r²SCAN gives MgZnO$_{2}$:Nb (space group Pmc2₁) with Nb substituting 12.5% of Zn, [Nb_Zn] = 2.6×10²¹ cm⁻³ (ordered alloy, periodic array of neutral dopants, at the undoped r2SCAN lattice, site symmetry m, no spin-orbit coupling) (remark: not checked against measurements; the host is distorted throughout the cell; another form is close in energy, and other methods may prefer it) a computed band-centre energy of the second-lowest majority-spin gap-state band, referenced to the VBM of 3.30 eV, a computed bottom of the second majority-spin impurity band from the bottom of the gap, above the valence-band edge of 3.27 eV, a computed top of the second-lowest majority-spin impurity band in the gap above the valence band edge of 3.33 eV, a filled fraction of the second-lowest in-gap impurity band (majority spin) of 100 %, a localisation on Nb of the next-to-lowest majority-spin impurity band in the gap of 80 % and a fraction of the second-lowest majority-spin in-gap impurity band localized on the neighbors of Nb of 12 %.
DLPNO-CCSD(T)/CBS//B3LYP-D4 plus ωB97M-V/SMD solvation gives the wet-etch scission of the Si-Si bond of the phosphorus-doped silicon model cluster SiF$_{3}$-SiH$_{2}$PH$_{2}$ by HF$_{2}$⁻ (3 further explicit waters, etchant at 1 mol/L, an alternative to the lowest path found, associative path) (remark: this method missed its lab check; rough, as a constrained structure stands in for a saddle) an effective activation Gibbs energy at 25 °C (maximum rise above the lowest preceding minimum, reactants included) of 61.7 kJ mol⁻¹.
r2SCAN ΔSCF on r2SCAN+rVV10 geometries gives an O atom (bonded to H and O) of intact adsorbed H2O2 on clean GaAs(110) (coverage 0.74 per nm²) (remark: not checked against measurements; at best metastable, as a reacted form is lower; less sure, as electrons probably drifted into a level that the hole pulls down) a shift in oxygen 1s binding energy from that of oxygen bonded to hydrogen and oxygen in H$_{2}$O$_{2}$ vapor of -3.15 eV and a final-state (core-hole screening) contribution to ΔE$_{B}$(O 1s), ref. O bonded to H and O in gaseous H$_{2}$O$_{2}$ of -3.90 eV.
r2SCAN+rVV10 gives the etch step (*Si)2(*SiCl)SiCl + HCl(g) → (*Si)2SiCl2 + *SiHCl (HCl breaking the Si-Si dimer bond; doped with As; As in place of a subsurface Si, two bonds from the site) on Cl/Si(100)-(2×1) with Cl-Si-Si-Cl dimers (1.18 nm² cell) (remark: not checked against measurements; a state is metallic, and so sensitive to the k-mesh; for very heavy doping, and the dopant's effect is uncertain by about 0.1 eV) a relative energy of the product (separated reactants = 0) of -0.05 eV.
harmonic transition-state theory on rev-vdW-DF2 predicts that the reaction Ni(cyclo[C(CHCH3)CHCHCHCH])* → Ni* + cyclo[C(CHCH3)CHCHCHCH]* on Ni(111) (remark: this method missed its lab check on barriers; an adsorbate's ring lies on the surface, and has nearly left its metal) has a log10(k$_{1}$/s⁻¹), forward step, T = 200 °C of 8.7, a log10(k$_{1}$/s⁻¹), forward step, T = 300 °C of 9.3 and a log10(k$_{1}$/s⁻¹), forward step, T = 400 °C of 9.8.
RPBE gives CuAl$_{2}$ (copper dialuminide) (I4/mcm) (C16 structure, in tension along [100], other stresses relaxed) (remark: the same calculation in r2SCAN missed its lab check) an ideal tensile strength (first maximum of the true stress) of 10.2 GPa.
ωB97M-V//ωB97X-D3(BJ) predicts that the gas-phase dissociation IrCp(vtms)⁺ → Ir(vtms) + Cp⁺ (vtms: vinyltrimethylsilane) (remark: not checked against measurements) has a 0 K dissociation energy of 6.30 eV.
B3LYP-D4/C-PCM with no outer waters predicts that [Ga(C$_{5}$H$_{8}$NO$_{2}$)(H$_{2}$O)$_{4}$]²⁺(aq) (octahedral, singlet, ligand bound by 1 amine N and 1 carboxyl O; ligand, in any protonation state: L-prolinate) has a Ga–O(carboxyl) distance of 1.926 angstrom, a r(Ga–N_amine) of 2.039 angstrom, a shortest Ga–O$_{w}$ bond distance of 2.025 angstrom and a maximum Ga–O distance to coordinated water of 2.049 angstrom.
HSE06 (relaxed in HSE06) predicts that interstitial H in amorphous In-Al-Zn oxide (In:Al:Zn = 3:1:2) (mean over samples) (remark: a learned potential made the glass; not checked against measurements; the RPA puts such levels lower in energy) has an E$_{c}$ − E(+1/-1) between the ground-state sites of the two charge states (q = -1: hydride only) of -0.90 eV.
PBE0-D3(BJ)//ωB97X-D3(BJ) predicts that the gas-phase protolysis SiH(N(CH3)2)3 + HI → SiHI(N(CH3)2)2 + HN(CH3)2 (remark: the same calculation in ωB97M-V missed its lab check on activation energies) has a TS enthalpy at 298 K relative to separated reactants (singlet pathway, step 2 of 2) of -25.8 kJ mol⁻¹.
PBE0-D3(BJ)/SMD//B3LYP-D4 predicts that the aqueous cleavage of the Zr-O bond of Zr(OH)3-OZr(OH)3 (a cluster model of ZrO2) by HF2⁻ (2 further explicit waters, etchant at 1 mol/L, a path on which the metal first binds the new group) (remark: this method missed its lab check; includes the metal's uptake of water; the metal may hold too few waters; forms with a further bridge, which can be much lower, were left out) has an IM3 free energy (ΔG) measured from the separate reactants at 25 °C with a new group other than water attached to the metal before bond cleavage of -115.3 kJ mol⁻¹, a fourth transition-state free energy with respect to infinitely separated reactants (zirconium–oxygen bond cleavage, 25 °C) of -63.1 kJ mol⁻¹ and a G$_{rel}$ of the product complex (25 °C, reference: infinitely separated reactants) of -76.9 kJ mol⁻¹.
HSE06 gives the v$_{N}$–Zn$_{Ga}$ center in GaN (gallium mononitride) (in its lowest form at each charge) (remark: its two charges lie on unlike sites or axes; not checked against measurements) a (2+/0) CTL above the VBM of 0.91 eV, a pressure coefficient of the energy separation from the VBM up to the (+2/0) level of -38 meV/GPa and a rate of change with pressure of E$_{C}$ − E$_{T}$ for the (+2/0) level of 76 meV/GPa.
r2SCAN+rVV10 predicts that O at an interstitial site near the interface between the MoS$_{2}$ monolayer and its amorphous HfO$_{2}$ overlayer (0.1 Å into the monolayer MoS2 from interface 2, bonded to 3 Hf at charge +2, bonded to 3 Hf at charge -2) (remark: one site in one model; a metastable level in HSE06; the defect moves or rebonds away from this site; its depth differs with its charge; the same calculation in HSE06 missed its lab check) has a trap level E$_{t}$(-1/-2) measured from E$_{V}$ of the MoS$_{2}$ monolayer of 0.71 eV.
RPBE on rescaled r2SCAN geometries predicts that interstitial helium diffusion in CoSi$_{2}$ (cobalt disilicide) (Fm$\bar{3}$m) (on the way He takes a site of Co and pushes that atom out) (remark: not checked against measurements) has a classical energy barrier to three-dimensional migration (no ZPE) of 2.22 eV and a migration energy E$_{m}$ for three-dimensional diffusion including r2SCAN ZPE of 2.21 eV.
RPBE//rev-vdW-DF2 gives Si$_{3}$H$_{8}$ adsorbed on Si-terminated tetragonal MoSi$_{2}$(112) precovered with 4.0 PF$_{3}$ per nm² (1.24 nm² cell) (remark: the same calculation in rev-vdW-DF2 missed its lab check on clean surfaces; the surface itself rearranges; the layer rearranges into a lower form than its reference; an adsorbed state may be short-lived; the layer has a lower arrangement that the search missed; the search may have missed a lower arrangement of the layer) an adsorption energy E$_{ads}$ (negative = bound) of 0.27 eV and an adsorption energy difference from the bare surface (positive if weaker) of 0.00 eV.
HSE06 on r2SCAN+rVV10 geometries gives Li/B co-doped zinc-blende ZnO (4.17% Li and 4.17% B, as fractions of cation sites) (stress-free, one quasi-random Zn44Li2B2O48 cell) (remark: this method missed its lab check) a computed E$_{g}$ (counting any defect levels) of 2.44 eV.